{"compound": "tetragonal TaNi₇As₂ (100)", "space_group": "I4/mmm", "system": "5.5 Å film", "method": "SOGGA", "remark": "doubtful: it includes the strain energy of another functional's geometry", "specific surface energy [J m⁻²]": 2.05}